Task: estimate the DFT (r2SCAN) result for AlBS₃ (Cc, No. 9).
Answer: heat of formation -0.77 eV per atom

Q: What does DFT (r2SCAN) give for AgBi₂InS₅ (C2/m, No. 12)?
A: The shear modulus G is 22 GPa and the Young's modulus E is 57 GPa.